First-principles data

ordered Sc0.5In0.5N (space group R3m, #160), +1.5% uniaxial deformation along [11-20] by PBEsol → mean transverse strain -0.531 %
Sn6YLa (space group Fm-3m, #225) by PBEsol → formation energy -0.58 eV/atom
GaCu2Ta (space group Fm-3m, #225) by PBEsol → bulk modulus 176 GPa
BiMgTl (space group P4/nmm, #129) by WC (remark: doubtful: it includes the strain energy of another functional's geometry) → formation energy -0.15 eV/atom
HfOS (space group P2_13, #198) by PBEsol (remark: doubtful) → volume 14.9 Å³/atom
Ge5Si (space group P3m1, #156), +1.5% equibiaxial strain in (11-20) by PBE0 → theoretical band gap 1.37 eV
zinc-blende InP (space group F-43m, #216), +1.5% equibiaxial strain in (111) by GW (G0W0@PBEsol) → theoretical smallest direct gap 0.913 eV [lab value: unstrained InP (cubic (-43m), F-43m): band gap = 1.35 eV]
TiMo2CN2 (space group P-6m2) by PBEsol → elastic constant C33 834.6 GPa, elastic constant C44 232.6 GPa, Drude plasma energy (mean over directions) 2.830 eV, Drude plasma energy (in the basal plane) 3.312 eV, Drude plasma energy (along c) 1.448 eV, resistivity times mean free path, ρλ (mean over directions) 18.37 10⁻¹⁶ Ω m²